Computed values

bare MgO(100), one impact of a neutral 15 eV Ar atom, incident along the normal, aimed at a point 0.1 Å from the highest atom, which is O, on a line that passes 0.09 Å from O at the top and 0.10 Å from Mg 2.1 Å below the top, slab at 0 K, depths below the host's highest atom, negative above it by r2SCAN molecular dynamics (remark: the total energy wasn't well conserved; one trajectory, not a mean) → kinetic energy of the substrate at t = 76.3 fs 4.37 eV, kinetic energy of the substrate at t = 94.1 fs 6.64 eV, kinetic energy of the substrate at t = 109.1 fs 5.56 eV, kinetic energy of the substrate at t = 124.1 fs 5.30 eV, kinetic energy of the substrate at t = 139.1 fs 6.05 eV, kinetic energy of the substrate at t = 181.1 fs 3.54 eV
Si₀.₅Ge₀.₅(100)-(2×1):Cl surface with one Cl bonded to each dimer atom, one impact of a neutral 50 eV Ar atom, θ = 55°, impact parameters 1.64 Å to Cl at 2.0 Å above the top and 1.44 Å to Cl at 1.9 Å above the top, T = 0 K, depth z positive into the slab from the highest host atom, z < 0 above it by r2SCAN molecular dynamics (remark: one trajectory, not a mean) → kinetic energy of the substrate at t = 106.4 fs 14.53 eV, kinetic energy of the substrate at t = 149 fs 7.53 eV, kinetic energy of the substrate at t = 485 fs 7.51 eV
bare W(100) surface, one impact of a neutral 25 eV He atom, normally incident, aimed 1.21 Å from one top-layer W atom and 1.58 Å from another, substrate temperature 0 K, depths relative to the highest substrate atom, negative above it by r2SCAN molecular dynamics (remark: one trajectory, not a mean) → kinetic energy of the substrate at t = 12.8 fs 0.33 eV, kinetic energy of the substrate at t = 15.2 fs 0.50 eV, kinetic energy of the substrate at t = 54.7 fs 2.30 eV, kinetic energy of the substrate at t = 69.3 fs 2.79 eV, kinetic energy of the substrate at t = 106.1 fs 5.42 eV, kinetic energy of the substrate at t = 210.7 fs 5.45 eV
β-phase Si₃N₄(0001), clean and reconstructed, one impact of a neutral 50 eV Ar atom, 75° from the surface normal, b = 1.55 Å from N (0.5 Å below top) and b = 1.64 Å from Si (0.9 Å below top), T_slab = 0 K, depth below the uppermost host atom, negative above by r2SCAN molecular dynamics (remark: one trajectory, not a mean) → kinetic energy of the substrate at t = 25.9 fs 0.00 eV, kinetic energy of the substrate at t = 30.1 fs 0.00 eV, kinetic energy of the substrate at t = 52 fs 1.43 eV, kinetic energy of the substrate at t = 74 fs 4.45 eV, kinetic energy of the substrate at t = 97.4 fs 3.40 eV, kinetic energy of the substrate at t = 125.3 fs 4.31 eV
Cl-Si(100)(2×1) with one Si-Cl bond on each dimer atom, one impact of a neutral 50 eV Xe atom, incident along the surface normal, aim point 0.1 Å from the topmost Si, trajectory 0.75 Å from Cl (1.9 Å above the top) and 0.10 Å from a top Si, T = 0 K, depth measured down from the topmost host atom (negative above) by r2SCAN molecular dynamics (remark: one trajectory, not a mean) → kinetic energy of the substrate at t = 55.3 fs 25.97 eV, kinetic energy of the substrate at t = 182.7 fs 9.69 eV, kinetic energy of the substrate at t = 365.7 fs 9.12 eV, kinetic energy of the substrate at t = 560.7 fs 9.51 eV, kinetic energy of the substrate at t = 812.7 fs 7.51 eV
α-cristobalite SiO₂(101) surface with 4.9 Cl atoms per nm², one impact of a neutral 25 eV Ar atom, incident along the surface normal, aim point 0.1 Å from the topmost Si, trajectory 0.79 Å from Cl (1.9 Å above the top) and 0.10 Å from a top Si, T = 0 K, depth measured down from the topmost host atom (negative above) by r2SCAN molecular dynamics (remark: one trajectory, not a mean) → kinetic energy of the substrate at t = 357.5 fs 5.63 eV